First-principles data

Al (Fm-3m) by r²SCAN+D3(BJ) → density of electronic states g(E) within roughly 0.2 eV on either side of the Fermi level 0.361 states/eV per atom, Fermi velocity averaged over the Fermi surface 15.38 10⁵ m/s
rhombohedral GaInLi3 (R3m, No. 160) by DFT-PBEsol → density of electronic states g(E) within roughly 0.2 eV on either side of the Fermi level 0.201 states/eV per atom
NiSi2 (Fm-3m) by DFT-PBE → density of electronic states g(E) within roughly 0.2 eV on either side of the Fermi level 0.304 states/eV per atom, Fermi velocity averaged over the Fermi surface 6.913 10⁵ m/s
rock salt lanthanum monoantimonide by r²SCAN+D4 (remark: doubtful) → density of electronic states g(E) within roughly 0.2 eV on either side of the Fermi level 0.074 states/eV per atom
orthorhombic Ti2HfN3 (Immm, No. 71), (001)-oriented surface, film thickness 9.3 Å by DFT-PBE → density of electronic states g(E) within roughly 0.2 eV on either side of the Fermi level 0.358 states/eV per atom
orthorhombic AlYLiSi2 (Imm2, No. 44) by DFT-PBE → density of electronic states g(E) within roughly 0.2 eV on either side of the Fermi level 0.466 states/eV per atom
NbSe2 (P63/mmc), sheet, 5 layers by LDA (VWN) → density of electronic states g(E) within roughly 0.2 eV on either side of the Fermi level 0.879 states/eV per atom
monoclinic Al2Ga (C2/m, No. 12), (001)-oriented surface, film thickness 18.8 Å by revPBE+D3(BJ) → density of electronic states g(E) within roughly 0.2 eV on either side of the Fermi level 0.449 states/eV per atom
rock salt hafnium(IV) carbide, (001)-oriented surface, film thickness 13.8 Å by WC → density of electronic states g(E) within roughly 0.2 eV on either side of the Fermi level 0.126 states/eV per atom
monoclinic WTaS2Se2 (Pm, No. 6) by PBE+D3(BJ) → density of electronic states g(E) within roughly 0.2 eV on either side of the Fermi level 0.458 states/eV per atom
trigonal SnGe4C (P3m1, No. 156), (11-20)-oriented surface, film thickness 7.7 Å by DFT-PBE → density of electronic states g(E) within roughly 0.2 eV on either side of the Fermi level 0.325 states/eV per atom
orthorhombic ZrSrTe6 (Amm2, No. 38) by DFT-PBE → density of electronic states g(E) within roughly 0.2 eV on either side of the Fermi level 0.392 states/eV per atom
cubic PbInPtNa (F-43m, No. 216), (110)-oriented surface, film thickness 9.7 Å by DFT-PBEsol → density of electronic states g(E) within roughly 0.2 eV on either side of the Fermi level 0.323 states/eV per atom
orthorhombic AlMo3 (Immm, No. 71), (010)-oriented surface, film thickness 6.6 Å by DFT (LDA) → density of electronic states g(E) within roughly 0.2 eV on either side of the Fermi level 0.888 states/eV per atom
germanium(IV) oxide (GeO2), (001)-cut slab, thickness ~9 Å, Te replacing the outermost O atoms by DFT-PBE → density of electronic states g(E) within roughly 0.2 eV on either side of the Fermi level 0.377 states/eV per atom
orthorhombic MoGeSi (Cmcm, No. 63) by DFT-PBE (remark: doubtful) → density of electronic states g(E) within roughly 0.2 eV on either side of the Fermi level 0.135 states/eV per atom